Simulation summary

monoclinic ScCsTeSe [P2_1/m]
functional: HSE06
theoretical band gap: 1.64 eV

orthorhombic WAl2O6 [Pbcn]
functional: DD-r2SCANH with spin-orbit coupling
theoretical band gap: 4.77 eV